* Sc6RhTe2 (P31m), neutral Rh-on-Sc antisite defect (14-fold site), 27-atom host supercell, chemical potentials taken from the elemental phases: SevenNet-0 (machine-learned potential) defect formation energy -0.46 eV
* Y2Sc2Sb3Te (Cmmm): SG4 density of electronic states g(E) within roughly 0.4 eV on either side of the Fermi level 0.358 states/eV per atom